First-principles data

Calculations on CsGeSe₄Sm (P2₁2₁2₁) with r2SCAN+rVV10 yield a ΔE_f of -1.37 eV per atom.

With DFT-r2SCAN, we obtain for Pd2InBi (Pbcm) a bulk resistivity times mean free path along the axis where the product is largest of 18.1 ×10⁻¹⁶ Ω m².